Simulation summary

formula; space group; case; theory; remark; result
(10-14)-oriented MgCl2 surface; -; top Mg atom (originally bonded to 5 Cl) carrying 2 CO, cell area 1.56 nm²; r²SCAN+rVV10; a state may be metastable; "Mg Bader charge 1.74 e; Q_Bader(ligands, total) -0.12 e; outward displacement Δz of the magnesium atom 0.32 angstrom; minimum Mg-surface bond length 2.43 angstrom; number of bonds still linking the Mg atom to the surface 4"
Br2 adsorbed on Si-terminated tetragonal MoSi2(112); -; -; optB88-vdW//rev-vdW-DF2; the same calculation in rev-vdW-DF2 missed its lab check; "E_ads (negative if bound) -1.49 eV; E_f (vs. HBr(g), H2(g)) -0.67 eV"
clean Si(001)-(2×1) surface; -; "reaction GeH2(g) → GeH2* (addition to dangling bonds; the Ge atom bridges the two sites) at neighbouring atoms of two dimers in one row (bare Si and bare Si), surface supercell of 2.36 nm²"; r²SCAN+rVV10; -; "TS bond distance Ge-Si, shorter of the two bonds formed in the reaction 2.41 angstrom; TS bond distance Ge-Si, longer of the two bonds formed in the reaction 3.01 angstrom; lower bound on ν_imag at the transition state 134 cm^-1"
amorphous mixed oxide of indium, gallium and zinc in the atomic proportions 2:2:1; -; "O atom (bonded to 3 In and 1 Ga; to 2 In and 1 Ga without the defect; 2.52 Å from the defect) at interstitial H (charge -1; as H on metal; nearest metals In at 1.9 Å, In at 2.0 Å, Zn at 2.5 Å, Ga at 2.7 Å and Zn at 3.1 Å)"; DFT-r2SCAN; "not checked against measurements; a learned potential made the glass; usually not the lowest form at this charge; includes a lasting rearrangement of the glass; without the cell's charged background, about 0.2 eV higher per unit of positive charge; with the core hole its sign may differ"; "O 1s binding energy shift without final-state effects, relative to the O average in the defect-free film 0.05 eV; initial-state O 1s core-level binding energy shift relative to the same atom in the defect-free structure 0.23 eV"
gas-phase dissociative electron attachment e⁻ + BH(NMe2)2 → B(NMe2)2 + H⁻; -; -; r²SCAN-D4//ωB97X-D3(BJ); not checked against measurements; thermochemical reaction threshold ΔE(0 K) 3.59 eV
β-Ga2O3; C2/m; Cr on Ga's site, octahedral Ga site, neutral, 3 unpaired electrons, 1e20 defects/cm³, axes b < c < a; PBEsol (partly with r²SCAN force constants) + T-matrix and Boltzmann transport; "the same calculation in r2SCAN missed its lab check; leaves out scattering by the defect's spin or reorientation"; "κL along a at room temperature 12.5 W/(m·K); κph (∥ b, T = 300 K) 20.7 W/(m·K); phonon thermal conductivity normal to the (001) plane at room temperature 16.4 W/(m·K)"
Pb-doped polar orthorhombic HfO2 (Pca2₁) with Pb on 6.25% of cation sites and charge-compensating vacancies on 3.12% of O sites; -; fully relaxed, one Hf30Pb2O62 special quasirandom structure (SQS), single-domain, x_1 along the long axis and x_3 along P, with P referenced to fluorite; DFT-r2SCAN; not checked against measurements; "33 component of the piezoelectric strain tensor d -1.2 pm/V; 31 component of the piezoelectric strain tensor d -4.2 pm/V; 32 component of the piezoelectric strain tensor d -2.7 pm/V; 15 component of the piezoelectric strain tensor d -3.9 pm/V; 24 component of the piezoelectric strain tensor d 5.9 pm/V; thin-film piezoelectric coefficient d33,f along c, substrate-clamped -3.23 pm/V"
rutile tin(IV) oxide; P42/mnm; substitutional Si impurity at the Sn site (SiSn), charge +1, spin 1/2, about C2v symmetry, nucleus: Sn with 6 O at 2.03 to 2.24 Å, 2.24 Å from the atom with the most spin, mean of 2 alike; PBEsol on HSE06 geometries; the isotropic part lacks core polarization; "¹¹⁹Sn isotropic hyperfine parameter 131 MHz; A_dip(¹¹⁹Sn) (A∥ = A_iso + 2A_dip) 4.33 MHz"
a 4-atom Cu cluster on bare β-Mo2N(001); -; lowest form found, unreacted with the surface; DFT-PBEsol; the same calculation in r2SCAN+rVV10 missed its lab check; "energy released per atom when isolated adatoms aggregate into the cluster (positive if exothermic) 0.05 eV; dissociation energy for loss of one atom as an isolated adatom 0.22 eV; ΔE per atom relative to bulk metal 0.40 eV; Eb/n relative to isolated gas-phase atoms (positive = bound) 3.68 eV; ΔE of fission into supported clusters of size 2 and 2 1.26 eV"
Ti2Rh; I4/mmm; -; LAK; not checked against measurements; "ρ₀λ product along a (constant mean free path approximation) 13.2 ×10⁻¹⁶ Ω m²; ρ₀λ product along c (constant mean free path approximation) 23.1 ×10⁻¹⁶ Ω m²; ρλ averaged over directions at constant λ 15.4 ×10⁻¹⁶ Ω m²"
α-germanium(II) telluride; R3m; substitutional Rh impurity at the Ge site (RhGe); r²SCAN+rVV10; the spin is unsure; number of unpaired electrons in the -3 charge state 0.0
ZrO2, polar orthorhombic Pca21 structure, O sublattice 3.12% vacant with no charge compensation; -; (001) film, biaxial misfit strain 0%, Zr32O62 computational cell; r²SCAN+rVV10; not checked against measurements; "a lattice parameter 5.269 angstrom; lattice constant b 5.063 angstrom; c-axis lattice parameter 5.063 angstrom"
low-density amorphous structure of InGaZnO4 at 5.24 grams per cubic centimetre; -; "O atom (neighbours Zn at 1.97 Å (which has 4 O), In at 2.04 Å (5 O), In at 2.05 Å (3 O); 5.2 Å from the defect) at an O vacancy holding one H (charge 0; as H on metal; the missing O was bonded to 2 Ga and 2 Zn; nearest metals Ga at 1.7 Å, Zn at 2.5 Å, Ga at 2.9 Å, In at 3.3 Å and Zn at 3.5 Å)"; LAK on r²SCAN geometries; "not checked against measurements; a learned potential made the glass; this form is never the stable one in HSE06"; "¹⁷O isotropic hfcc -69.8 MHz; principal value of A(¹⁷O) with the smallest magnitude -56.7 MHz; ¹⁷O hyperfine principal value (intermediate in magnitude) -56.9 MHz; largest-magnitude principal value of the ¹⁷O hyperfine tensor -95.7 MHz"
NH3 loss from the weakly bound gas-phase complex TiF3(NH3)⁻ to give TiF3⁻; -; -; ωB97M-V//ωB97X-D3(BJ); "not checked against measurements; a ground state's spin is unsure; spin-contaminated"; ΔE of dissociation at 0 K 0.22 eV
surface step SiI(ads) → I(ads) + Si(ads) on Mo3Si(110) with Si termination; -; -; rev-vdW-DF2; "the saddle has no imaginary mode on a rigid slab; the saddle is mainly another motion than the bond's breaking"; "stretched Si-I bond length in the TS geometry (bond breaking) 2.52 angstrom; q_Bader(ads) at the TS -0.19 e; ZPE correction to Ea,fwd -0.01 eV"
palladium; Fm-3m; vacancy-trapped oxygen, equilibrated vacancies, P_H2O = P_H2 = 1 bar, provided no compound phase forms; RPBE on rescaled r²SCAN geometries; "not checked against measurements; run without spin, though r2SCAN would give the crystal moments"; "common logarithm of the equilibrium O-to-host atom ratio in solid solution at 100 °C -47.0; common logarithm of the equilibrium O-to-host atom ratio in solid solution at 400 °C -26.5; common logarithm of the equilibrium O-to-host atom ratio in solid solution at 800 °C -16.9"